Simulation summary

formula	symmetry	system	functional	remark	result
aqueous-phase Si-H oxidation of Si(OH)₃-H by H₂O₂ with NH₃	-	3 additional explicit water molecules, 1 M preassociated etchant, stepwise oxidation	ωB97M-V/SMD//B3LYP-D4	this method missed its lab check	Eel(reactant complex) − Eel(separated reactants) -51.6 kJ/mol; electronic energy of the first saddle point (Si–O bond formation) measured from the separated reactants -16.4 kJ/mol; electronic energy of INT (adduct) relative to infinitely separated reactants -41.9 kJ/mol; electronic energy of the product complex relative to the isolated reactants -498.5 kJ/mol
Ir(111) with fcc-site O at one-quarter-monolayer coverage in a (2×2) arrangement	-	band of the C-H stretch of CH bonded to two C and Ru (5 modes per cell) at the reacting site after the step RuCp2 → Ru(C5H5)* + C5H5*, slab model with a cell area of 1.0 nm²	DFT-PBEsol	such values missed their lab check in r2SCAN+rVV10; the product may have lower forms	intensity-weighted ⟨ν̃_harm⟩ 3159 cm^-1
an intermediate of the gas-phase protolysis Si(CH3)3(N(CH3)2) + HBr → SiBr(CH3)3 + HN(CH3)2	-	singlet, whose only reacting bonds are the old Si-N and the new H-N	ωB97X-D3(BJ)	-	H–N distance (bond formed in the reaction) 1.10 Å; hydrogen-nitrogen bond order from Mayer analysis for the bond that the reaction forms 0.67
Ru/o-Hf₀.₅Zr₀.₅O₂/Ru stack in short circuit ((001)-oriented Pca2_1 film, (0001)-oriented metal)	-	8 cation planes thick, ordered alloy, hcp Ru strained to fit the film, abrupt single-domain model, polarization counted from cubic fluorite, polarized from bottom to top, with one O moved from the film's outermost layer into the electrode at the top interface, one per 79 Å², neutral cell, planes counted from the interface that the polarization points away from	r2SCAN+rVV10	not checked against measurements; the electrode is strained by up to 5.9%	out-of-plane polar shift between the cation and anion sublattices at cation layer 2 0.29 Å; out-of-plane polar shift between the cation and anion sublattices at cation layer 3 0.30 Å; out-of-plane polar shift between the cation and anion sublattices at cation layer 4 0.31 Å; out-of-plane polar shift between the cation and anion sublattices at cation layer 5 0.31 Å; out-of-plane polar shift between the cation and anion sublattices at cation layer 6 0.32 Å; out-of-plane polar shift between the cation and anion sublattices at cation layer 7 0.33 Å
reaction MoCp(CO)(NO)* → Mo(CO)(NO)* + (Cp)* on Mo(111)	-	-	harmonic transition-state theory on optB88-vdW//rev-vdW-DF2	the same calculation in rev-vdW-DF2 missed its lab check on barriers; DFT didn't follow the whole path	log10 of the rate constant of the forward reaction in s⁻¹ at 200 °C 1.3; log10 of the rate constant of the forward reaction in s⁻¹ at 300 °C 3.4; log10 of the rate constant of the forward reaction in s⁻¹ at 400 °C 4.8; base-10 logarithm of the per-site reverse rate constant in s⁻¹ at 300 °C and unit coverages 2.3
β-Si₃N₄(0001) with 6.0 nm⁻² surface Si–H species and 6.0 nm⁻² NH	-	one impact of a neutral 25 eV Ar atom, normal incidence, aimed 0.1 Å from the highest Si atom, on a line passing 0.90 Å from an H 1.0 Å above the top and 0.10 Å from an Si 0.1 Å below the top, slab at 0 K, depths below the host's highest atom, negative above it	r2SCAN molecular dynamics	one trajectory, not a mean	nearest-neighbor distance of the projectile at t = 55.2 fs 1.97 Å; nearest-neighbor distance of the projectile at t = 72.6 fs 2.50 Å; nearest-neighbor distance of the projectile at t = 89.8 fs 3.09 Å
gas-phase ligand exchange between SiHF₃ and BH₃ to form SiH₂F₂ and BH₂F	-	-	PBE0-D3(BJ)//ωB97X-D3(BJ)	not checked against measurements	ΔH‡(298 K) relative to separated reactants on the singlet surface 43.8 kJ/mol
baddeleyite (ZrO₂)	-	Hᵢ-Al_Zr, charge +1, spin 1/2, about C1 symmetry, nucleus: H with 1 O at 0.97 Å, part of the defect, 3.08 Å from the atom with the most spin	DFT-HSE06	a lower, rearranged state exists	¹H isotropic hyperfine coupling constant -0.76 MHz; electron–nuclear dipolar coupling A_dip of ¹H (A∥ = A_iso + 2A_dip) 2.22 MHz; site spin magnetisation (Voronoi-cell integration) 0.000 electrons
aqueous cleavage of the Ge-O bond of Ge(GeH3)3-OH (a cluster model of germanium) by F⁻	-	microsolvated by 3 extra waters, 1 mol/L etchant, associative route	r2SCAN-D4/SMD//B3LYP-D4	this method missed its lab check	ΔG of the product complex vs. separated reactants (25 °C) 73.0 kJ/mol
Ni₂Al₃	P3̄m1	Re solute, Δμi ≤ 0 and vacancy E_f ≥ 0 as the only bounds on the rich limits, no limits from other compounds	PBEsol on r2SCAN geometries	the same calculation in r2SCAN missed its lab check	equilibrium activation energy for diffusion by the Ni vacancy mechanism, relative to its most stable site (Ni-rich limit) 5.11 eV; equilibrium activation energy for diffusion by the Ni vacancy mechanism, relative to its most stable site (Al-rich limit) 2.66 eV
amorphous InGaZn₄O₇ with an amorphous HfO₂ overlayer	-	Si on Zn's site with added H (charge +3; 3.7 Å into the amorphous InGaZn4O7 from the interface; nearest its centre are H at 1.4 Å, Si at 1.4 Å and O at 1.6 Å) in a stack	PBEsol on HSE06 geometries	atoms' shifts narrowly missed their lab check; one small model of the interface; includes a wider rearrangement of the stack	change in initial-state In 3d binding energy caused by the defect at one atom 2.8 Å from its centre 0.55 eV; change in initial-state Zn 2p binding energy caused by the defect at one atom 2.9 Å from its centre 0.32 eV; change in initial-state O 1s binding energy caused by the defect at one atom 3.0 Å from its centre 1.17 eV; change in initial-state O 1s binding energy caused by the defect at one atom 3.3 Å from its centre 0.33 eV; change in initial-state Ga 2p binding energy caused by the defect at one atom 3.4 Å from its centre 0.63 eV; change in initial-state Zn 2p binding energy caused by the defect at one atom 3.5 Å from its centre 0.58 eV
monoclinic HfO2	P21/c	C on O's site next to Ca on Hf's site, in its lowest form at each charge	DFT-r2SCAN	not checked against measurements	ε(0/-) − Ev 2.66 eV; dε(0/-1)/dP, referenced to the VBM 2 meV/GPa; linear pressure coefficient of E_CBM − ε(0/-1) 3 meV/GPa
an O vacancy near the interface of Al2O3 on Ga-terminated GaSb(001)	-	0.2 Å into the amorphous Al2O3 from interface 1, the upper cation-terminated (001) face of GaSb against Al2O3, total charge +1, reaction: H in the O vacancy → the vacancy + H on a nearby anion	r2SCAN + harmonic transition-state theory	one path at one site in one model; the products have a lower arrangement; only H's modes are counted; no tunnelling; not checked against measurements	hydrogen-to-deuterium isotope effect on the backward reaction rate at 125 °C 4.9; hydrogen-to-deuterium isotope effect on the backward reaction rate at 400 °C 2.6
freestanding graphene	-	one impact of a neutral 25 eV F atom, incident along the normal, aimed at a point 0.1 Å from the highest C atom, on a line that passes 0.10 Å from C at the top and 1.36 Å from C at the top, slab at 0 K, depths below the host's highest atom, negative above it	r2SCAN molecular dynamics	one trajectory, not a mean	nearest-neighbor distance of the projectile at t = 0.6 fs 2.96 Å; nearest-neighbor distance of the projectile at t = 4.4 fs 2.33 Å; nearest-neighbor distance of the projectile at t = 8.2 fs 1.69 Å; nearest-neighbor distance of the projectile at t = 12.7 fs 1.00 Å; nearest-neighbor distance of the projectile at t = 13.9 fs 0.94 Å; nearest-neighbor distance of the projectile at t = 34.8 fs 2.47 Å
a-GeSe₂	-	one NH3 molecule	PBE0-D3(BJ) on r2SCAN+rVV10 geometries	not checked against measurements; a learned potential made the glass; in some cells a lower path may be missing, or counted from a lower form of the glass, or the top is approximate, as no saddle converged, or one of the path's saddles is unconfirmed, so the barrier may be too low	migration barrier from the lowest-energy site to the highest saddle point on the most favorable path through the glass, median across 5 simulation cells 0.91 eV
OsSi	Pm3̄m	-	RPBE on rescaled r2SCAN geometries	not checked against measurements	area-normalized bulk ballistic conductance G_bal/A along [11̄0] at 300 K 0.481 ×10¹⁵ S/m²
amorphous indium zinc oxide with an atomic In:Zn ratio of 1:5	-	78 O atoms, no defects, quench #3	DFT-r2SCAN	not checked against measurements; a learned potential made the glass	SD over atoms of the O 1s chemical shift (initial state) 0.29 eV; most negative O 1s core-level binding-energy shift from the average (initial-state approximation) -0.73 eV; maximum initial-state O 1s CLS (site BE minus the atoms' mean BE) 0.75 eV
aqueous-phase scission of the titanium–oxygen bond in Ti(OH)₂F-OTi(OH)₃ (a molecular model for TiO₂) by the OH⁻ ion	-	1 M etchant, +3 explicit H2O, hydrolytic cleavage	ωB97M-V/C-PCM//B3LYP-D4	this method missed its lab check; the change with temperature is unreliable; the metal has fewer neighbors than in many solids, so may react far more easily than its film; the metal may hold too few waters; ωB97M-V's barriers on metals are below measured ones; forms with a further bridge, which can be much lower, were left out	common logarithm of the transition-state theory (TST) rate per bond per second in 1 molar etchant at 80 °C 8.2
deposition of one formula unit of solid TiSi₂ from one Ti(CH₃)Cl₃(g) and 2 SiH₄(g), releasing 2 H₂(g), CH₄(g) and 3 HCl(g)	-	-	optB88-vdW//rev-vdW-DF2	this method missed its lab check, putting depositions too far uphill	reaction energy (electronic) 1.48 eV; Gibbs free energy of reaction at 200 °C and 1 bar partial pressure of each gas 0.00 eV; Gibbs free energy of reaction at 300 °C and 1 bar partial pressure of each gas -0.30 eV; Gibbs free energy of reaction at 400 °C and 1 bar partial pressure of each gas -0.61 eV
reaction Ta(HN(CH3)2)(N(CH3)2)4(NH2)* → Ta(N(CH3)2)4(NH2)* + HN(CH3)2* on N-terminated ε-TaN(10-11)	-	-	rev-vdW-DF2	this method puts whole depositions too far uphill	reaction energy with each species adsorbed separately -2.76 eV
NbSi₂	P6₂22	Cu_Nb defect, Δμi ≤ 0 and vacancy E_f ≥ 0 as the only bounds on the rich limits, no limits from other compounds	optB86b-vdW on r2SCAN geometries	not checked against measurements	defect formation energy of dissolved Cu, Nb-rich chemical potentials, bulk Cu reference 3.25 eV; defect formation energy of dissolved Cu, Si-rich chemical potentials, bulk Cu reference 1.66 eV
gaseous NiMe2(cod)	-	name: (1,5-cyclooctadiene)dimethylnickel	G0W0@ωB97X-D3(BJ)//ωB97X-D3(BJ)	not checked against measurements	BE of occupied level 1 (levels counted from the highest, degeneracies grouped) 7.3 eV; BE of occupied level 2 (levels counted from the highest, degeneracies grouped) 7.4 eV; BE of occupied level 3 (levels counted from the highest, degeneracies grouped) 7.8 eV; BE of occupied level 4 (levels counted from the highest, degeneracies grouped) 8.0 eV; BE of occupied level 5 (levels counted from the highest, degeneracies grouped) 8.2 eV; BE of occupied level 6 (levels counted from the highest, degeneracies grouped) 8.5 eV
zinc blende GaN with Zn on 12.5% of the cation sites and Ge on 12.5% of the cation sites	-	stress-free, one quasi-random Ga36Zn6Ge6N48 cell	DFT-r2SCAN	not checked against measurements	lattice parameter a 4.502 Å
adsorbate-free Ru(0001)	-	band of the C-H stretch of CH3 bonded to N (the lower in wavenumber of 2 such; 2 modes per cell) at the reacting site before the step NMe2* → NMe* + CH3* (earlier: NMe2 is adsorbed alone), slab model with a cell area of 1.0 nm²	rev-vdW-DF2	-	⟨d⟩ of the stretching bonds 1.121 Å
HF-induced splitting of In(NH₂)₂(NH₃)-NHIn(NH₂)₂(NH₃) (InN model cluster) at its In–N bond with H₃O⁺ as co-reactant under aqueous conditions	-	explicit solvation by 3 extra waters, 1 molar etchant in preassociated form, bond from metal to entering group formed first	LC-ωPBE-D3(BJ)/SMD//B3LYP-D4	this method missed its lab check; the change with temperature is unreliable; the metal has fewer neighbors than in many solids, so may react far more easily than its film; the metal may hold too few waters; ωB97M-V's barriers on metals are below measured ones; forms with a further bridge, which can be much lower, were left out	common logarithm of the transition-state theory (TST) rate per bond per second with 1 molar pre-associated etchant at 80 °C -0.1
a-MgAl₂O₄	-	one H2O molecule, single-cell bottleneck, center-to-nearest-atom distance 1.09 Å in the pristine glass, closest approach 1.47 Å between H and O	r2SCAN+rVV10	not checked against measurements; a learned potential made the glass; bonds of the glass change; for the intact gas, which may also react with the glass; the gas reacts beyond the saddle	bottleneck energy of the easiest permeation path through the glass, relative to the permeant in vacuum 2.42 eV; diffusion activation energy ED (maximum along the most favourable pathway through the glass, measured from the most stable site) 2.71 eV; ZPE-corrected minus uncorrected permeation barrier 0.13 eV
Si₀.₅Ge₀.₅(100) (2×1) reconstruction with one Cl on each atom of the dimers	-	etch step (*Ge)SiCl3 + Cl(g) → *Ge• + SiCl4(g) (Cl• breaking the last Si-Ge back bond, from the Si side; once the site has reacted with 2 Cl2), at a site where one Si atom starts bonded to Cl at 2.07, Cl at 2.07, Cl at 2.09, Cl at 2.68, Ge at 2.55 Å, 1.22 nm² cell	r2SCAN+rVV10	this method missed its lab check on barriers; includes the strain of a crowded layer; one random arrangement of the alloy; other bonds change too; semilocal DFT tends to lower or remove radicals' barriers	reverse activation energy from the adsorbed products 4.67 eV
reaction Si3H8* + Cl* → SiH3SiH2SiH2* + HCl* on Ru/Si-terminated CsCl-type RuSi(110) precovered with 7.2 Cl per nm²	-	periodic surface cell of 0.97 square nanometres	harmonic transition-state theory on RPBE//rev-vdW-DF2	an adsorbed state may be short-lived; the surface itself rearranges; the layer rearranges into a higher form than its reference, and a lower one may exist; the barrier may be too high, as the path starts above the reactants' lowest state; the barrier may be too low, as DFT didn't follow the whole path	base-10 logarithm of the per-site reverse rate constant in s⁻¹ at 300 °C and unit coverages 4.6
HfB2	P6/mmm	added Si atom, having taken the site of one B, which it pushed off	DFT-r2SCAN	-	magnetic moment on the Si atom 0 Bohr magnetons; V_rel 21.7 Å^3; d_min(Si-B) 1.98 Å
amorphous indium gallium oxide with an atomic In:Ga ratio of 1:5	-	O atom (bonded to 3 Ga; 3.43 Å from the defect) at interstitial H (charge -1; as a hydroxyl; nearest metals Ga at 2.6 Å, In at 2.7 Å, Ga at 2.8 Å, Ga at 3.1 Å and Ga at 3.2 Å)	DFT-r2SCAN	such values missed their lab check; a learned potential made the glass; metals trap two of the electrons, and in HSE06 such forms are almost never as stable as charge +1; includes a lasting rearrangement of the glass	¹⁷O C_Q 6.30 MHz; EFG asymmetry parameter η 0.13
IrAl	Pm-3m	Ag migration by the vacancy mechanism, on Al's site, paired with a vacancy of Al	optB86b-vdW on r2SCAN geometries	not checked against measurements; may not be converged with the cell's size	impurity–vacancy binding energy (positive if attractive) -0.23 eV
the reaction Ru(acac)2(CO)2(g) + Al(C2H5)3(g) → RuAl(s) + 3/2 CHCCCH(g) + 3 C2H4(g) + 6 CO(g) + 7 H2(g)	-	acac: acetylacetonate	r2SCAN+rVV10//rev-vdW-DF2	this method missed its lab check, putting depositions too far uphill	reaction energy (electronic) 18.39 eV; Gibbs free energy of reaction at 200 °C and 1 bar partial pressure of each gas 5.79 eV; Gibbs free energy of reaction at 300 °C and 1 bar partial pressure of each gas 3.60 eV; Gibbs free energy of reaction at 400 °C and 1 bar partial pressure of each gas 1.42 eV